The initial uptake of bis(ethylbenzene)molybdenum after the inhibitor butanal (100 Pa; a full layer wherever it stays) on clean Mo(110) vs. a-Si3N4, σ(NH2) = 4.3 nm⁻², σ(NH) = 4.3 nm⁻² (precursor gas at 10 Pa) was studied in transition-state theory on rev-vdW-DF2//r2SCAN+rVV10 (no better than guessing on published processes) (remark: this method missed its lab check on sticking probabilities; first steps on ideal surfaces, not a film's selectivity; one patch of a glass that a learned potential made; the slab has a lower form; this approach missed its lab check on selectivity; uptake on Mo(110) may be too high; uptake on Si3N4 is rough), where its log10 of the uptake rate on Mo(110) over that on Si3N4 (150 °C) equals -14.9, its log10 of the uptake rate on Mo(110) over that on Si3N4 (250 °C) equals -11.9 and its log10 of the uptake rate on Mo(110) over that on Si3N4 (350 °C) equals -9.8.